Within HSE06, monoclinic Ba2LaBiO6 (C2/m, monoclinic) is found to have a shortest La–neighbor distance in the first coordination shell of 2.362 Å and a d_max from La to its first coordination shell of 2.377 Å.

Within r2SCAN, orthorhombic LaSbS2F2 (Pmn2_1, orthorhombic) (+2.25% biaxial strain parallel to (001)) (remark: doubtful: two programs disagree under PBEsol) is found to have a shortest La–neighbor distance in the first coordination shell of 2.378 Å.